r2SCAN meta-GGA predicts that an O atom (bonded to 4 Zn; 3.15 Å from the defect) at an O vacancy with one H 2.7 Å away (charge -1; as H on metal; the missing O was bonded to 1 In, 1 Ga and 1 Zn; the metals nearest to the vacant site are Ga at 1.6 Å, Zn at 1.7 Å, In at 2.3 Å, Zn at 3.2 Å and Zn at 3.7 Å) in amorphous In-Ga-Zn-O (In:Ga:Zn = 5:1:6) (remark: not checked against measurements; a learned potential made the glass; it may ionize in a larger cell; metals trap two of the electrons, and in HSE06 such forms are almost never as stable as charge +1; without the cell's charged background, about 0.2 eV higher per unit of positive charge; with the core hole its sign may differ) has an initial-state O 1s binding-energy shift (relative to its element's mean in the defect-free film) of 0.27 eV and an initial-state O 1s binding-energy shift (relative to the same atom without the defect) of 0.04 eV.
HSE06 hybrid DFT gives Al on Zr's site next to Ge on Zr's site in monoclinic ZrO2 (P21/c) (charge 0, spin 1/2, about C1 symmetry, nucleus: O with 1 Al at 1.96 Å and 2 Zr at 2.02 to 2.04 Å, 2.5 Å from the atom with the most spin) (remark: a lower, rearranged state exists) an isotropic ¹⁷O hyperfine coupling a of -8.68 MHz, an axial ¹⁷O hyperfine coupling b (A∥ = a + 2b) of -7.75 MHz, a quadrupole coupling eQVzz/h of ¹⁷O of -0.73 MHz, a field-gradient asymmetry η of 0.42, a net spin on the atom (in its Voronoi cell) of 0.042 electrons and a net s spin on the atom (in its PAW sphere) of 0.001 electrons.
r²SCAN on HSE06 geometries predicts that Hf on Al's site next to Si on Al's site in wurtzite AlN (P63mc) (charge -1, spin 1/2, about Cs symmetry, nucleus: N with 1 Si at 1.85 Å, 3 Al at 1.86 to 1.93 Å and 1 Hf at 2.93 Å, 2.93 Å from the atom with the most spin) has a quadrupole coupling eQVzz/h of ¹⁴N of 0.73 MHz and a net spin on the atom (in its Voronoi cell) of 0.047 electrons.
HSE06 on r²SCAN+rVV10 geometries predicts that polar orthorhombic (Pca21) Hf0.5Zr0.5O2 with Ti on 12.5% of the cation sites ((111) film, 0% biaxial strain, Hf14Zr14Ti4O64 SQS cell, homogeneous polarization switching via Pbcm with O crossing the cation planes) (remark: not checked against measurements) has a switching barrier of 148.2 meV per formula unit.
r2SCAN meta-GGA predicts that a Zn atom (bonded to 4 O; 3.88 Å from the defect) at an O vacancy (charge +2; the missing O was bonded to 1 In and 2 Zn; nearest metals Zn at 1.9 Å, Zn at 2.2 Å, Zn at 2.6 Å, In at 3.0 Å and In at 3.4 Å) in amorphous In-Ga-Zn-O (In:Ga:Zn = 1:1:4) (remark: not checked against measurements; a learned potential made the glass; without the cell's charged background, about 0.2 eV higher per unit of positive charge; with the core hole its sign may differ) has an initial-state Zn 1s binding-energy shift (relative to its element's mean in the defect-free film) of 0.19 eV and an initial-state Zn 1s binding-energy shift (relative to the same atom without the defect) of -0.09 eV.
r2SCAN meta-GGA gives vacancy-mediated Re diffusion in RhSi (#62) (replacing rhodium, paired with a rhodium vacancy, b the shortest and c the longest axis) (remark: this method missed its lab check) an activation energy of diffusion at a fixed vacancy concentration of 2.80 eV.
DFT (PBEsol) predicts that the band of the symmetric Si-C stretch of CH3 bonded to Si (mixed with the symmetric Si-O stretch of O bonded to two Si; 4 modes per cell) on (101)-oriented α-cristobalite SiO2 with 2.4 O–TMS and 2.4 OH surface groups per 100 Å² (1.6 nm² supercell) (remark: such values missed their lab check in r2SCAN+rVV10; one of several forms of this termination; less sure, as it couples to atoms that were held) has a harmonic wavenumber (intensity-weighted mean) of 587 cm-1.
G0W0@ωB97X-D3(BJ)//ωB97X-D3(BJ) gives gaseous NbCl4(OtBu) (name: (tert-butoxo)tetrachloroniobium) (remark: not checked against measurements) a binding energy of occupied level 13 (counted from the highest, with levels of like energy grouped) of 13.9 eV, a binding energy of occupied level 14 (counted from the highest, with levels of like energy grouped) of 14.5 eV, a binding energy of occupied level 15 (counted from the highest, with levels of like energy grouped) of 15.1 eV, a binding energy of occupied level 16 (counted from the highest, with levels of like energy grouped) of 16.5 eV, a binding energy of occupied level 17 (counted from the highest, with levels of like energy grouped) of 17.2 eV and a binding energy of occupied level 18 (counted from the highest, with levels of like energy grouped) of 19.7 eV.
LAK on r²SCAN geometries gives an In atom (neighbours O at 2.12, 2.13 and 2.20 Å; H at 1.93 Å; nearest metal Ga at 2.85 Å; 1.93 Å from the defect) at an O vacancy holding one H (charge 0; as H on metal; the missing O was bonded to 2 In, 1 Ga and 1 Zn; nearest metals In at 2.0 Å, Zn at 2.2 Å, Ga at 2.4 Å, In at 2.9 Å and Ga at 3.5 Å) in amorphous In-Ga-Zn-O (In:Ga:Zn = 2:3:1) (remark: a learned potential made the glass; it may ionize in a larger cell; this form is never the stable one in HSE06) a net s spin on the atom (in its PAW sphere) of 0.021 electrons, a net p spin on the atom (in its PAW sphere) of 0.055 electrons and a net d spin on the atom (in its PAW sphere) of 0.015 electrons.
r²SCAN molecular dynamics predicts that the recoil ejection of F from the surface of TiN(100) after 1.4 per nm² N-to-3 F replacements on the bare surface (9.946 eV F recoil perpendicular to and away from the surface, site 2.01 Å below the outermost atom, 5 F–Ti surface bonds, cell area 0.71 nm², 0 K, one run) has a gain in potential energy (at 5.41 fs) of 0.50 eV, a gain in potential energy (at 11.08 fs) of 1.88 eV, a gain in potential energy (at 16.33 fs) of 3.33 eV, a gain in potential energy (at 23.67 fs) of 3.84 eV, a gain in potential energy (at 32.08 fs) of 3.87 eV and a gain in potential energy (at 39.88 fs) of 4.40 eV.
one-shot HSE06 on r²SCAN+rVV10 orbitals and geometries gives an unsupported (101) nanosheet comprising 6 cationic layers of t-Hf0.5Zr0.5O2 (P42/nmc) (indexed on a 3.6 × 3.6 × 5.2 Å cell, Hf/Zr in alternating planes, bare, 1 Mg_Hf + 1 V_O per 45 Å² cell, dopants in the middle layers) (remark: not checked against measurements; includes the doped film's leaving its phase) a solution energy (taking up rock-salt MgO and giving off monoclinic HfO2) of -0.157 eV per Mg.
DFT (PBEsol) gives interstitial Cu in anatase TiO2 (I41/amd) (in the lowest form on its migration path) (remark: not checked against measurements) a lowest principal value of the elastic dipole (positive if it expands the crystal) (charge +1, Fermi level at the valence band top) of 7.5 eV, a middle principal value of the elastic dipole (positive if it expands the crystal) (charge +1, Fermi level at the valence band top) of 8.6 eV and a highest principal value of the elastic dipole (positive if it expands the crystal) (charge +1, Fermi level at the valence band top) of 8.6 eV.
HSE06-D3//r²SCAN+rVV10 gives CO adsorbed on 4H-SiC(000-1), with one H on each top C atom (coverage 1.02 per nm², intact) (remark: not checked against measurements) an adsorption energy (negative if bound) of -0.14 eV.
r²SCAN-D4//ωB97X-D3(BJ) gives the gas-phase dissociative ionization e⁻ + Sb(NHMe)3 → Sb(NHMe)2 + NHMe⁺ (rearranged) + 2 e⁻ (remark: not checked against measurements) a thermochemical threshold energy at 0 K of 8.58 eV.
RPBE//rev-vdW-DF2 predicts that CH2CCCCH(a) → CH2CCC(a) + CH(a), CoSi2(110), Co/Si termination (remark: the surface itself rearranges) has an activation barrier from the adsorbed reactant of 1.16 eV.
LAK + Landauer transport predicts that Ag at the (21-31) twin GB in Ru (hcp) (substitutional at Ru site, 1.07 solute atoms/nm²) (remark: the same calculation in r2SCAN missed its lab check on pure metals' clean boundaries; may not be converged) has a specific resistance added to the clean boundary's of 0.044 fΩ m², a specific resistance of 0.822 fΩ m², a mean electron reflection probability of 55.6 % and a Landauer conductance per area of 0.6756 ×10¹⁵ S/m².
r²SCAN+rVV10 gives the reaction La-O + H2 → La-H + H-O of one molecule with one La-O bond in La2O3 (amorphous) (one typical bond, r = 2.41 Å, θ(La–O–La) = 104°/122° to it, nearest neighbors of attacked La: 7 O, of leaving O: 3 La) (remark: this method missed its lab check on reaction energies; a learned potential made the glass; other bonds change too; the search is unsure in glasses with a metal; the attacked bond doesn't fully break; includes a lasting rearrangement of the glass; the product is barely a minimum) a reaction energy (from the free gas and the empty glass, negative if favourable) of 0.94 eV.
PBEsol on HSE06 geometries gives the Mg-Ge pair (Mg_{Al}–Ge_{Al}) in α-Al2O3 (#167) (charge +1, spin 1/2, about C1 symmetry, nucleus: O with 4 Al at 1.86 to 1.97 Å, 2.45 Å from the atom with the most spin) (remark: HSE06, which gave the structure, may spread the hole too far) an isotropic ¹⁷O hyperfine coupling a of -5.48 MHz, an axial ¹⁷O hyperfine coupling b (A∥ = a + 2b) of -14.2 MHz, a quadrupole coupling eQVzz/h of ¹⁷O of 2.32 MHz and a net spin on the atom (in its Voronoi cell) of 0.086 electrons.
LAK on r²SCAN geometries gives a Ga atom (neighbours O at 1.81, 1.89 and 1.90 Å; H at 1.62 Å; nearest metal Zn at 3.05 Å; 1.62 Å from the defect) at an O vacancy holding one H (charge +1; as H on metal; the missing O was bonded to 2 Ga and 1 Zn; nearest metals Ga at 1.8 Å, Zn at 2.1 Å, Ga at 2.8 Å, Zn at 2.9 Å and Ga at 3.2 Å) in amorphous Ga-Zn mixed oxide with a molar Ga-to-Zn ratio of 1:1 (remark: such values missed their lab check; a learned potential made the glass) a quadrupole coupling C_Q of ⁷¹Ga of 14.8 MHz and a field-gradient asymmetry η of 0.70.
optB88-vdW//rev-vdW-DF2 predicts that Ru(EtCp)2 adsorbed on Al/Ru-terminated RuAl(110) (remark: the same calculation in rev-vdW-DF2 missed its lab check on binding energies) has a harmonic free energy of adsorption at 10 Pa (200 °C) of -0.02 eV, a harmonic free energy of adsorption at 10 Pa (300 °C) of 0.27 eV and a harmonic free energy of adsorption at 10 Pa (400 °C) of 0.56 eV.
B3LYP-D4/C-PCM with no outer waters gives [Cd(CH2N5)(OH)(H2O)4](aq) (distorted octahedral, singlet, ligand bound by 1 ring N; ligand, in any protonation state: 5-aminotetrazolate) a bond length from Cd to the ligand's ring N of 2.226 Å, a bond length from Cd to hydroxide of 2.121 Å, a shortest bond length from Cd to water of 2.467 Å and a longest bond length from Cd to water of 2.547 Å.
RPBE//rev-vdW-DF2 gives N(CH3)2 ligand loss, Mo((CH3)3CN)2(N(CH3)2)2(ads) → Mo((CH3)3CN)2(N(CH3)2)(ads) + N(CH3)2(ads), on Mo(110) with 24.0 B atoms/nm² preadsorbed (1.75 nm² surface supercell) (remark: the search may have missed a lower arrangement of the layer) an activation barrier from the adsorbed reactant of 0.29 eV, an energy of the transition state relative to the gas-phase reactant of -0.33 eV and an energy of the transition state less that on the clean surface, both relative to the gas of -0.53 eV.
ωB97M-V/SMD//B3LYP-D4 predicts that the aqueous Sn(OH)F2-OSn(OH)3 + H2O2 reaction (Sn–O cleaved, etchant O–O bond preserved, SnO2 cluster model) (3 additional explicit H₂O, etchant at 1 mol L⁻¹, path starting with binding of the new group at the metal center) (remark: this method missed its lab check; includes the metal's uptake of water; the metal may hold too few waters; forms with a further bridge, which can be much lower, were left out) has a Gibbs energy of the reactant complex relative to the separated reactants (25 °C) of -121.4 kJ/mol, a Gibbs energy of the first transition state relative to the separated reactants (Sn-O forms, 25 °C) of -93.5 kJ/mol, a Gibbs energy of the intermediate relative to the separated reactants (with the bond whole and a new group other than water on the metal, 25 °C) of -132.6 kJ/mol and a Gibbs energy of the product complex relative to the separated reactants (25 °C) of -99.0 kJ/mol.
r²SCAN on r²SCAN+rVV10 geometries predicts that a surface Ta atom (bonded to 10 Ta, and to B and Cl of the adsorbate; 0.1 Å above the adsorbate-free surface's top heavy atom; Ta-Ta 2.77 to 3.38 Å, Ta-adsorbate B 2.59 Å, Ta-adsorbate Cl 2.66 Å) beside reacted BCl3 (split into BCl (on Ta) and 2 × Cl (on Ta)) on clean Ta(110) surface (adsorbed at an areal density of 0.81/nm²) (remark: other products may be lower) has a Bader charge of Ta (ground state) of 0.35 e and a Bader charge of Ta (with the core hole, counting its charge) of -0.35 e.